Computed values

With r2SCAN, we obtain for an O atom (bonded to 2 In and 1 Ga; 2.73 Å from the defect) at an O vacancy (charge +2; the missing O was bonded to 2 In and 1 Ga; nearest metals In at 2.2 Å, Ga at 2.3 Å, In at 2.4 Å, In at 3.3 Å and Ga at 3.6 Å) in amorphous InGaZnO4 with a low mass density of 5.53 g cm⁻³ (remark: such values missed their lab check; a learned potential made the glass) a quadrupole coupling C_Q of ¹⁷O of 5.01 MHz and a field-gradient asymmetry η of 0.45.